DFT results

According to DFT (PBEsol), HgCuAgGeSe$_4$ (space group I-4) (+1% biaxial strain in the (100) plane, other dimensions held) has a wavenumber of the lowest-lying optical phonon at the Brillouin zone centre (negative if imaginary) of 28.47 cm⁻¹. At the DFT (PBEsol) level, CsBiF4 (space group P4/mmm) (remark: doubtful: two programs disagree under PBEsol) shows a wavenumber of the lowest-lying optical phonon at the Brillouin zone centre (negative if imaginary) of 32.71 cm⁻¹. At the DFT (PBEsol) level, Ge7C (space group Pmm2) shows a wavenumber of the lowest-lying optical phonon at the Brillouin zone centre (negative if imaginary) of 66.39 cm⁻¹. At the DFT-LDA level, HfCaF$_6$ (space group Fm-3m) shows a wavenumber of the lowest-lying optical phonon at the Brillouin zone centre (negative if imaginary) of 18.14 cm⁻¹, a ⟨ε$_∞$⟩ of 1.997, a directionally averaged long-wavelength refractive index of 1.413 and a linear birefringence (e-ray index minus o-ray index) of 0.000.